Calculated properties

[GGA-PBEsol] In5GaAsP2Sb3 in Pm: alloy formation enthalpy from the Pm parent compounds In5GaAs3Sb3 and In5GaP3Sb3 = 4.076 meV per atom